First-principles data

Formula; System; Theory; Remark; Thermodynamic threshold (T = 0 K) [eV]
dissociative ionization of gaseous CF3NF2 by electron impact to give CF3 + NF2⁺ + 2 e⁻; parent molecule: pentafluoromethylamine; PBE0-D3(BJ)//ωB97X-D3(BJ); -; 14.16
gas-phase dissociative ionization e⁻ + SnCl2(NEtMe) → SnCl2⁺ + NEtMe + 2 e⁻; -; ωB97M-V//ωB97X-D3(BJ); not checked against measurements; 10.97
dissociative attachment process e + GaH2(NH2) → H + GaH(NH2)⁻ in the gas phase; -; r²SCAN-D4//ωB97X-D3(BJ); not checked against measurements; 2.26
gas-phase ion-pair formation e⁻ + RhCp(CO)(py) → RhCp(CO)⁻ + pyridine⁺ + e⁻; py: pyridine; r²SCAN-D4//ωB97X-D3(BJ); not checked against measurements; 8.80